monoclinic TiGe2O6 (C2/c) by DFT-HSE06 -> computed min. direct gap 5.20 eV, computed fundamental gap including spin–orbit effects 5.13 eV
rhombohedral intermetallic RuRh3 (R-3m) by DFT-PBEsol -> shear modulus 185 GPa, Young's modulus E 463 GPa